At the r2SCAN+rVV10 level, a surface O atom (bonded to Si, and to Zr of the adsorbate; 0.3 Å below the adsorbate-free surface's top heavy atom) beside the adsorbed product of the step O-ZrCl3* + NH3 → O-ZrCl2(NH2)* + HCl (earlier: ZrCl4 binds at O-H and loses Cl as HCl) on α-cristobalite SiO2(101) with 4.9 single silanols per nm² (coverage 0.61 per nm²) (remark: the product may have lower forms) shows a bond length O-Si of 1.62 Å and a bond length O-Zr (to the adsorbate) of 1.94 Å.